Simulation summary

Calculations on Li4P2Se6 (space group C2/m) with r2SCAN+rVV10 yield a ΔH_f of -0.83 eV/atom.
With r2SCAN, we obtain for La2SiON2Cl2(112) surface (space group I-4) a surface energy γ of 0.79 J/m².
With r2SCAN, we obtain for NaSn2I5 (space group Cmcm) an ε_∞ (r2SCAN) of 6.03.
Calculations on CaAu2Te2 (calcium gold telluride) (space group P-3m1) with r2SCAN+rVV10 yield a ΔH_f of -0.67 eV/atom.
With r2SCAN, we obtain for WGaSn intermetallic (space group P4/nmm) a cell volume per atom of 18.0 Å^3/atom.
Calculations on SiN (space group Pbca) with r2SCAN yield a net spin moment of 0.00 μB/atom.
With r2SCAN, we obtain for the (10-11) surface of Ta9N4 (tantalum nitride) (space group R-3m) a vacuum work function of 4.22 eV.
Calculations on the (101) surface of Bi4O7 (bismuth oxide) (space group P-1) with r2SCAN (remark: may be polar) yield a surface energy γ of 0.59 J/m².
Calculations on the (131) surface of Re2N3 (rhenium nitride) (space group Cmcm) with r2SCAN yield a vacuum work function of 5.28 eV.
Calculations on K12BaY13SbS25 (space group P1) with r2SCAN yield a net spin moment of 0.00 μB/atom.
In experiments on Rb2Te (phase not stated), the band gap is 3.3 eV. Calculations on antifluorite Rb2Te with HSE06 yield a calculated band gap of 2.70 eV.
With r2SCAN, we obtain for a H_i center in MgScTe2 (magnesium scandium telluride) (space group R-3m) a relaxation volume of one H interstitial of 8.4 Å3 and a M_tot(host cell + one H atom) − M_tot(host cell) of 3.04 Bohr magnetons.